DFT results

Ta4CoP in I422 by GGA-PBEsol → elastic constant C33 430.4 GPa, elastic constant C44 139.6 GPa, Drude plasma energy (mean over directions) 1.671 eV, Drude plasma energy (in the basal plane) 1.687 eV, Drude plasma energy (along c) 1.639 eV, resistivity times mean free path, ρλ (mean over directions) 48.97 10⁻¹⁶ Ω m²
iron monoboride in #63 by vdW-DF2 → lowest optical phonon at the zone centre (negative if imaginary) 204.0 cm⁻¹